Computed values

Compound  Space group  Theory  Result
CaHf2Zr3N6  C2/m, monoclinic  DFT (r2SCAN)  elastic constant (C46) -11.3 GPa
Sc3NiN  Cmcm  DFT (r2SCAN)  quadrupole coupling size (N) 0.209 MHz; highest NQR line (N) 0.178 MHz
Ba3BiRu2O9  P-3m1  DFT (r2SCAN)  mean Bader charge (Ba) 1.59 e; mean Bader charge (Bi) 2.03 e; mean Bader charge (Ru) 1.94 e; mean Bader charge (O) -1.19 e
Cu2VTe3  C2/m, monoclinic  DFT (r2SCAN)  mean Bader basin volume (Cu) 14.7 Å³; mean Bader basin volume (V) 11.9 Å³; mean Bader basin volume (Te) 32.6 Å³
FeRhCu  P4/nmm, tetragonal  DFT (r2SCAN)  site moments (Fe) 3.17 μB; site moments (Rh) 0.82 μB; site moments (Cu) 0.06 μB
Ra2YCu2CoO7  Pmmm  r²SCAN+U  mean electron effective mass 0.68 electron masses
CuCdPu2O8  Cmmm  DFT (r2SCAN)  sizes of spin moments (with spin-orbit coupling, Cu) 0.68 μB; sizes of spin moments (with spin-orbit coupling, Pu) 1.74 μB; sizes of spin moments (with spin-orbit coupling, O) 0.12 μB; net spin moment (with spin-orbit coupling) 2.77 μB per formula unit
YCu2Ga5  Immm, orthorhombic  DFT (r2SCAN)  permittivity at 633 nm (ε1) -6.2; permittivity at 633 nm (ε2) 41
ScHf4Ti  C2, monoclinic  DFT (r2SCAN)  wavelength (dip in reflectance) 720 nm; reflectance (dip in reflectance) 53 %
LaPtZn  P-6m2, hexagonal  DFT (r2SCAN)  unscreened plasma energy of free electrons 4.64 eV; least unscreened plasma energy over polarisations 4.13 eV; lowest plasmon 11.91 eV; plasmonic quality −ε1/ε2 at 633 nm 0.90; sunlight absorbed by an opaque piece 37 %; daylight through a 10 nm film 42 %
NaLi2PdCl6  P1  DFT (r2SCAN)  other spins edge below the valence band top 0.84 eV; other spins edge above the conduction band bottom 0.14 eV
La2YTaO7  Cmcm  hybrid DFT (HSE06)  computed least direct gap 5.13 eV; computed band gap with spin-orbit coupling 4.91 eV; computed least direct gap with spin-orbit coupling 5.06 eV
Cu4AlSi  Cmcm, orthorhombic  DFT (r2SCAN)  states at the Fermi level per eV per atom of its element (Cu 3d) 0.093; states at the Fermi level per eV per atom of its element (Al 3p) 0.34; states at the Fermi level per eV per atom of its element (Si 3p) 0.48
La2CdPtO6  P21/c, monoclinic  r²SCAN + spin-orbit coupling  valence spin splitting 0.00 meV; valence spin splitting coefficient α 0.00 eV Å; conduction spin splitting 0.00 meV; conduction spin splitting coefficient α 0.00 eV Å
ZrCoGa5  P4/mmm, tetragonal  DFT (r2SCAN)  unscreened plasma energy of free electrons 5.05 eV; least unscreened plasma energy over polarisations 3.31 eV; lowest plasmon 15.35 eV; sunlight absorbed by an opaque piece 44 %; daylight through a 10 nm film 23 %; width of hyperbolic range 0.00 eV
C2H9AgN2O2  P21/c, monoclinic  r²SCAN+rVV10  mean electron effective mass 0.84 electron masses
TiRh2Pt  P4/mmm  DFT (r2SCAN)  electrons per atom (filled shells, Ti 3d) 2.8; band centre from the Fermi level (filled shells, Ti 3d) -2.58 eV; electrons per atom (filled shells, Rh 4d) 8.2; band centre from the Fermi level (filled shells, Rh 4d) -2.85 eV; electrons per atom (filled shells, Pt 5d) 8.8; band centre from the Fermi level (filled shells, Pt 5d) -4.05 eV
Y2Ag4Zn3  Fmmm, orthorhombic  DFT (r2SCAN)  states at the Fermi level per eV per atom of its element (Y 4d) 1.09; states at the Fermi level per eV per atom of its element (Ag 4d) 0.041; states at the Fermi level per eV per atom of its element (Zn 3d) 0.010
Zr3Ni4Al2  C2/m, monoclinic  DFT (r2SCAN)  width of hyperbolic range 0.00 eV; mean interband ε2 from 800 to 2500 nm 44
Sr2ScO4  I4/mmm, tetragonal  DFT (r2SCAN)  interband ε2 (3 eV) 0.02; interband ε2 (5 eV) 0.01
LaPd2SnSb  P4/nmm, tetragonal  DFT (r2SCAN)  interband ε2 (3 eV) 10; interband ε2 (5 eV) 7.5
ordered Ba3BiAs0.5P0.5  P21/c, monoclinic  r²SCAN+rVV10  distance to the next valence band 0.00 eV
CaAgGa  C2/m  DFT (r2SCAN)  elastic constant (C11) 84.4 GPa; elastic constant (C12) 36.9 GPa; elastic constant (C13) 41.2 GPa; elastic constant (C22) 121 GPa; elastic constant (C23) 28.5 GPa; elastic constant (C33) 93.7 GPa
SrLa5  P4/mmm  DFT (r2SCAN)  net magnetic moment 0.0 μB per atom
C22H16N2O12  P-1  r²SCAN+rVV10  formation energy -0.5 eV per atom
CaIrSn  P4/nmm, tetragonal  DFT (r2SCAN)  interband ε2 (0.5 eV) 13; interband ε2 (0.75 eV) 5.6; interband ε2 (1 eV) 13; interband ε2 (1.25 eV) 21; interband ε2 (1.5 eV) 21; interband ε2 (2 eV) 16
SrSn2Sb  P4/mmm, tetragonal  r²SCAN+rVV10  permittivity at 633 nm (ε1) -25; permittivity at 633 nm (ε2) 19
thulium pentaphosphide (TmP5)  P21/m, monoclinic  DFT (r2SCAN)  elastic constant (C46) -5.5 GPa
La2RhSn6  Amm2, orthorhombic  DFT (r2SCAN)  resistivity times mean free path along worst axis 116 ×10⁻¹⁶ Ω m²
Po2Se  P63mc, hexagonal  r²SCAN+rVV10 shifted to the HSE06 gap  refractive index at 589 nm (across c) 6.71; refractive index at 589 nm (along c) 6.80
BaPt4Ga4  P42/nmc, tetragonal  DFT (r2SCAN)  states at Fermi level with spin-orbit coupling 0.36 per eV per atom
Ca2MgIn9  P4/mmm, tetragonal  DFT (r2SCAN)  interband ε2 (0.5 eV) 87; interband ε2 (0.75 eV) 85; interband ε2 (1 eV) 73; interband ε2 (1.25 eV) 48; interband ε2 (1.5 eV) 34; interband ε2 (2 eV) 15